- OsSi [Pm-3m], 0.2 at% Si above stoichiometry: RPBE + transition-state theory with r2SCAN vibrations (remark: the same calculation in r2SCAN missed its lab check on diffusion in compounds; a lower path may exist) Arrhenius activation energy at 300 °C of the net-transport (not tracer) diffusivity of Os 3.19 eV, log10 of the net-transport (not tracer) diffusivity of Os in cm²/s at 100 °C -51.2, log10 of the net-transport (not tracer) diffusivity of Os in cm²/s at 300 °C -36.1, log10 of the net-transport (not tracer) diffusivity of Os in cm²/s at 400 °C -31.9